First-principles data

Calculations on BCrV [No. 46] with PBEsol yield a volume of 9.7 Å³/atom.
Calculations on Al4LaRhSi2 [No. 123] with r2SCAN yield a volume of 18.1 Å³/atom.
Calculations on CdSSeZn [No. 187] with mBEEF yield a formation energy of -0.42 eV/atom.
Calculations on Ca2MgPd2 [No. 71] with PBEsol (remark: without LO-TO splitting) yield a highest zone-center phonon frequency of 289 cm-1.
Calculations on AlInMgSc [No. 47] with HSE12s yield a lowest optical phonon at the zone centre (negative if imaginary) of 141.6 cm⁻¹.
Calculations on C6Ti5V [No. 164] with PBEsol yield a phonon-limited resistivity at 300 K of 36.2 μΩ cm.
With HSE06, we obtain for Ba2CaS4Sr [No. 10] (uniaxial strain ∥ [100]: +0.75%) a lowest optical phonon at the zone centre (negative if imaginary) of 69.13 cm⁻¹.
Calculations on PdV8 [No. 139] (at 1.5 gigapascals) with r2SCAN (remark: without LO-TO splitting) yield a highest zone-center phonon frequency of 335 cm-1.
With PBEsol, we obtain for Cu4KNb2S8Tl [No. 6] (+2% (100) biaxial strain) an energy relative to the unstrained cell of 2.151 meV/atom and a mean in-plane stress, positive in tension of 0.695 GPa.
With PBEsol, we obtain for MgSc2GeO6 [P-3m1] (+1.6% biaxial strain in the (0001) plane, other dimensions held) an energy relative to the unstrained cell of 5.107 meV/atom and a mean in-plane stress, positive in tension of 4.683 GPa.
With HSE06+D3, we obtain for Br [I4/m] a density of 3.263 g/cm³, a mean distance to the nearest neighbour of 2.328 Å, a lattice constant a of 12.39 Å, a lattice constant c of 4.239 Å and a mean distance from the Br site to its first shell of neighbours of 2.328 Å. Measurements on Br2 (orthorhombic, Cmce) find a density of 4.05 g/cm³ (123 K).
Calculations on kotulskite (PdTe) [P63/mmc] (+1.2% uniaxial strain along [1-100]) with PBEsol yield a lowest optical phonon at the zone centre (negative if imaginary) of 71.21 cm⁻¹.
Calculations on Al2Ba2O5 [No. 121] with r2SCAN yield a volume of 14.4 Å³/atom.
With OFR2, we obtain for ClY [No. 166] (remark: doubtful: a missing or small moment may come from starting with too little spin, or none) a density of states within about 0.2 eV of the Fermi level of 1.787 states/eV per atom and a mean Fermi velocity of 0.811 10⁵ m/s.
Calculations on GeSb2Te4 [No. 12] with PBEsol yield a density of 6.229 g/cm³, a mean distance to the nearest neighbour of 2.972 Å, a lattice constant a of 16.03 Å, a lattice constant b of 4.183 Å, a lattice constant c of 7.359 Å and a β of the conventional cell of 116.7 °. In the lab, GeSb2Te4 (stable, layered, R-3m) shows a density of 6.467 g/cm³ (calculated from lattice parameters).
With LDA, we obtain for BrF5 [Cmc21] a calculated band gap of 3.69 eV.